DFT results

Ga-Zn-O in the amorphous phase (Ga:Zn at. ratio 1:2), Zn atom (with a share of the trapped electrons; neighbours O at 2.00, 2.02 and 2.07 Å; nearest metal Ga at 2.38 Å; 3.23 Å from the defect) at interstitial H (charge -1; as a hydroxyl; nearest metals Ga at 2.3 Å, Zn at 2.4 Å, Ga at 2.7 Å, Ga at 2.8 Å and Zn at 2.9 Å) by DFT (r2SCAN) (remark: such values missed their lab check; a learned potential made the glass; metals trap two of the electrons, and in HSE06 such forms are almost never as stable as charge +1) => zinc-67 quadrupolar coupling C_Q -24.8 MHz, EFG asymmetry parameter η 0.68
amorphous In-Ga-Zn oxide (In:Ga:Zn = 2:1:1), Zn atom (with a share of the trapped electrons; neighbours O at 1.92 and 1.95 Å; nearest metal Ga at 2.45 Å; 1.55 Å from the defect) at an O vacancy (charge 0; the missing O was bonded to 1 In, 1 Ga and 1 Zn; nearest metals Zn at 1.5 Å, Ga at 1.7 Å, In at 2.1 Å, Ga at 2.9 Å and Zn at 3.5 Å) by HSE06 on r²SCAN geometries (remark: such values missed their lab check; a learned potential made the glass) => zinc-67 quadrupolar coupling C_Q 45.9 MHz, EFG asymmetry parameter η 0.50